formula	symmetry	case	functional	remark	result	measured
CdO₈Sn₇	No. 38	-	HSE06+D3(BJ)	-	calculated max. energy gap near E_F 0.431 eV; calculated E_gap (HOMO-LUMO) 0.431 eV	-
NaCl-type CdS	-	Ca substitutional on Cd (CaCd), 1/16 substitution	HSE06	-	calculated max. energy gap near E_F 1.203 eV; calculated E_gap (HOMO-LUMO) 1.203 eV	undoped CdS (P63mc): band gap 2.5 eV (298 K)
In3GaSe3S	Pm	sheet, 2 layers	TM	doubtful	ionisation energy 5.62 eV	-
Cd₅S₇SeZn₃	No. 156	neutral S-site vacancy (VS) (site 6 of 7), 48 atoms per supercell, pure elements as reference	r²SCAN+D4	doubtful: it includes the strain energy of another functional's geometry	formation energy E_f 2.97 eV	-
Cs₂H₆MnNa	No. 164	(112̄0) face, 9.3 Å thick	r²SCAN	-	ionisation energy 1.78 eV	-
Sc3CuO	Cmcm	-	PBEsol	without LO-TO splitting	highest-frequency Γ mode without LO–TO splitting 388 cm⁻¹	-
O₆PbRuTe	No. 149	-	MACE-MPA-0 (machine-learned potential)	without LO-TO splitting	highest-frequency Γ mode without LO–TO splitting 570 cm⁻¹	-
CoFe₉Pt₂	No. 123	Al substitutional on Fe (AlFe) (site 1 of 4), 1/18 substitution	PBEsol	-	electronic density of states near the Fermi level (within about 0.4 eV) 0.792 states/eV per atom; spin polarization near the Fermi level -36.13 %; total spin magnetic moment of the cell 49.01 μB; maximum spin magnetic moment on a single atom 2.802 μB	-
AgBr3	R-3m	(11-20) surface, 8.4 Å film	r²SCAN	-	electron affinity χ 5.45 eV	-
AuS₂Sb	No. 2	-	r²SCAN	-	hole conductivity effective mass (directional harmonic mean) 0.500 m₀	-
Au₂Ge₂Sr	No. 67	-	r²SCAN	-	electronic density of states near the Fermi level (within about 0.4 eV) 0.380 states/eV per atom	-
F₆GaY	No. 225	neutral Y-site vacancy (VY), 32 atoms per supercell, pure elements as reference	r²SCAN+rVV10	-	formation energy E_f 22.19 eV	-